{"formula": "monoclinic HfO2", "case": "interstitial Fe, total spin moment of 4 μB in the +2 charge state and 3 μB in the +1 charge state", "xc": "r2SCAN meta-GGA", "remark": "the spin is unsure; a lower electronic state was found; such barriers missed their lab check, and real ones can be far lower", "Marcus activation energy for electron capture by the defect in charge state +2 [eV]": 0.39}
{"formula": "sinoite (Si2N2O)", "case": "Ni on the Si site, total spin moment of 3 μB in the -1 charge state and 2 μB in the -2 charge state", "xc": "HSE06 hybrid DFT", "remark": "such barriers missed their lab check, and real ones can be far lower", "Marcus activation energy for electron capture by the defect in charge state -1 [eV]": 1.59, "ΔE_b for hole capture, q = -2 (classical, from potential energy curves along the configuration coordinate) [eV]": 2.01, "Marcus hole-capture barrier, q = -2 [eV]": 1.78}
{"formula": "beta-Ga2O3", "sg": "C2/m", "case": "Li on Ga's site next to a vacancy of O, on the Ga site with 4 O neighbours at a mean 1.84 Å and the O site with 3 Ga neighbours at a mean 1.91 Å, net spin 1 μB at charge +1 and 0 μB at charge 0", "xc": "HSE06 hybrid DFT", "remark": "the carrier changes its orbital on the way; the host also self-traps holes; such barriers missed their lab check, and real ones can be far lower", "Marcus hole-capture barrier, q = 0 [eV]": 0.01}
{"formula": "zinc-blende GaP", "sg": "F-43m", "case": "vacancy of P, net spin 0 μB at charge +3 and 1 μB at charge +2", "xc": "HSE06 hybrid DFT", "remark": "one charge is never the lowest (negative U); other motions may carry the capture; such barriers missed their lab check, and real ones can be far lower", "Marcus activation energy for electron capture by the defect in charge state +3 [eV]": 1.49}
{"formula": "w-AlN", "case": "Ge–vacancy defect pair (Ge_Al–v_N), total spin moment of 0 μB in the +2 charge state and 1 μB in the +1 charge state", "xc": "HSE06 hybrid DFT", "remark": "such barriers missed their lab check, and real ones can be far lower", "Marcus activation energy for electron capture by the defect in charge state +2 [eV]": 0.65, "ΔE_b for hole capture, q = +1 (classical, from potential energy curves along the configuration coordinate) [eV]": 1.64, "Marcus hole-capture barrier, q = +1 [eV]": 1.05}
{"formula": "monoclinic ZrO2", "sg": "P2_1/c, No. 14", "case": "Ir on the Zr site, total spin moment of 4 μB in the +3 charge state and 3 μB in the +2 charge state", "xc": "HSE06 hybrid DFT", "remark": "the spin is unsure; the host also self-traps holes; from an extrapolated curve; such barriers missed their lab check, and real ones can be far lower", "Marcus hole-capture barrier, q = +2 [eV]": 0.15}
{"formula": "zinc-blende GaAs", "sg": "F-43m, No. 216", "case": "Rh on the Ga site, total spin moment of 1 μB in the +1 charge state and 2 μB in the 0 charge state", "xc": "DD-r2SCAN", "remark": "the spin is unsure; such barriers missed their lab check, and real ones can be far lower", "Marcus activation energy for electron capture by the defect in charge state +1 [eV]": 1.31, "Marcus hole-capture barrier, q = 0 [eV]": 0.16}
{"formula": "rhombohedral LaAlO3", "case": "Co on the Al site, N↑ − N↓ equivalent to 0 μB at q = 0 and 1 μB at q = -1, higher-lying local minimum at q = -1", "xc": "HISS", "remark": "a lower electronic state was found; a real capture probably passes through an excited state; such barriers missed their lab check, and real ones can be far lower", "Marcus activation energy for electron capture by the defect in charge state 0 [eV]": 0.26, "ΔE_b for hole capture, q = -1 (classical, from potential energy curves along the configuration coordinate) [eV]": 0.84, "Marcus hole-capture barrier, q = -1 [eV]": 0.69}